Simulation summary

formula & space group & case & method & remark & result \\
\hline
bare C54-phase TiSi$_2$(001) & - & reaction Hf(NMe2)4 → Hf(NMe2)3* + NMe2* (Hf(NMe2)4 = tetrakis(dimethylamido)hafnium) at a full inhibitor layer of trimethoxy(propyl)silane (bound by Si(nPr)(OMe)3 → SiC5H13O2* + CH3O*; 1.3 per nm²), less one molecule per cell,, 1.57 nm² surface unit cell, gas-phase pressure of 10 Pa & transition-state theory on optB88-vdW//r2SCAN+rVV10 & not checked against measurements; the slab has a lower form; with estimated vibrations & Arrhenius activation energy E$_a$ with the adsorbed state as initial state, T = 250 °C 0.70 eV; log10 of the rate constant from the adsorbed state in s⁻¹ at 250 °C 6.4; log10 of the back-reaction rate constant in s⁻¹ at 250 °C 7.7; log10 of the forward rate per site in s⁻¹ at 250 °C, ignoring the reverse reaction 4.1 \\
an extra Sb atom in organosilicate glass (SiCOH) with two methyl groups to three Si & - & mean over cells' lowest sites & HSE06 on r2SCAN geometries & not checked against measurements; the glass is a bond-switching model & double donor level (+2/+1) above E$_v$ 1.02 eV; donor level (+1/0) above E$_v$ 3.16 eV; acceptor level (0/-1) above E$_v$ 5.39 eV \\
bare RuAl(110) surface & - & surface Ru atom (bonded to 6 Al and 4 Ru, and to C and O of the adsorbate; 0.1 Å above the adsorbate-free surface's top heavy atom) beside intact adsorbed EtCOOH, surface concentration Γ = 1.00 nm⁻² & RPBE ΔSCF on r2SCAN+rVV10 geometries & its lab check passed, but had no case like this & Ru 3d5/2 binding energy shift relative to the substrate peak 0.46 eV \\
(100) face of β-ZrF$_4$ & - & ligand transfer F* + GeCl4 → Cl* + GeFCl3, which hands Cl to a top Zr atom (originally bonded to 6 F), periodic surface cell, 1.54 nm² in area & r2SCAN+rVV10 & - & interatomic Cl-Zr distance in the activated complex (bond made by the reaction) 2.58 Å; interatomic Ge-F distance in the activated complex (bond made by the reaction) 2.08 Å; interatomic Ge-Cl distance in the activated complex (bond cleaved by the reaction) 2.41 Å; interatomic F-Zr distance in the activated complex (bond cleaved by the reaction) 2.06 Å; lower limit of the imaginary vibrational frequency at the transition state 55 cm-1 \\
*SiI → *I + *Si on Mo(110), Si precoverage 16.9 atoms/nm² & - & slab area 1.12 × 10⁻¹⁴ cm² per cell & harmonic transition-state theory on rev-vdW-DF2 & this method missed its lab check on clean surfaces' barriers; the barrier may be too high, as the path starts above the reactants' lowest state; the saddle has no imaginary mode on a rigid slab & log10 k$_b$ (s⁻¹ per site, unit coverages) at 300 °C 10.4 \\
ZrN & Fm$\bar{3}$m, no. 225 & Ti$_{\mathrm{Zr}}$ & RPBE on r2SCAN geometries & not checked against measurements & heat of solution of titanium (references: bulk Ti and bulk Zr) 0.41 eV \\
(111) slab in vacuum with 5 cation layers cleaved from bulk cubic ZrO$_2$ (space group P$\bar{4}$3m) & - & clean slab with symmetry constraints & LDA on r2SCAN+rVV10 geometries & not checked against measurements; keeps its phase only while its symmetry is held & γ$_{surf}$ (mean of both faces) 1.37 J m-2; ΔE vs. bulk monoclinic (P21/c) 449.9 meV per cation; abs. face-to-face vacuum-level offset 0.07 eV \\
single interstitial Ga atom in a-Ti$_{37}$Al$_{27}$C$_{36}$ & - & relaxed from the largest voids, site-averaged & DFT-r2SCAN & this method missed its lab check; a learned potential made the glass; some hops don't start from their lowest state; single hops understate the barrier to diffusion & minimum single-hop barrier 1.00 eV; formation energy of the saddle-point configuration of the lowest-barrier hop, with μ_Ga = E(bulk Ga) 1.37 eV \\
the gas-phase dissociative electron attachment e⁻ + SiF2(SMe) → SiF2⁻ + SMe & - & - & PBE0-D3(BJ)//ωB97X-D3(BJ) & not checked against measurements & thermochemical threshold E$_{th}$(0 K) 1.35 eV \\
gaseous GeMe2(iPr) & - & name: isopropyldimethylgermanium & PBE0-D3(BJ)//ωB97X-D3(BJ) & not checked against measurements & VIE 7.08 eV; adiabatic ionisation energy 6.15 eV; vertical electron affinity 0.47 eV; electron affinity (adiabatic) 1.20 eV; VDE of the anion 1.69 eV \\
(111)-oriented CoSi$_2$ with a bare surface ending in the atomic planes Si, Co, Si & - & C atom (in CF; bonded to F, and to 2 Si and 2 Co of the surface) of reacted CF2 (split into CF (on Co and Si) and F (on Si)), surface concentration Γ = 0.91 nm⁻² & RPBE ΔSCF on r2SCAN+rVV10 geometries & its lab check passed, but had no case like this; other products may be lower & C 1s core-level binding energy relative to E$_F$ (calibrated against one experimental peak) 284.69 eV \\
4H-SiC & P6$_3$mc, no. 186 & V$_{\mathrm{C}}$–V$_{\mathrm{Si}}$ complex, 4H polytype, charge -1, spin 1/2, on the quasi-cubic site of C and the quasi-cubic site of Si, about Cs symmetry, nucleus: Si with 4 C at 1.82 to 1.90 Å, 1.82 Å from the atom with the most spin, mean of 2 alike & PBEsol on HSE06 geometries & a mean over unlike nuclei or directions & local spin population from Voronoi analysis 0.010 electrons \\